r2SCAN gives a neutral vacancy on the Rh sublattice in cubic CaRh3O4 (calcium rhodium oxide) (Pm-3n) (supercell size: 32 atoms) (remark: doubtful: the average over energy may be far from the value at the Fermi level itself, and can even change the other way) an electronic density of states near the Fermi level (within about 0.4 eV) of 0.746 states/eV per atom.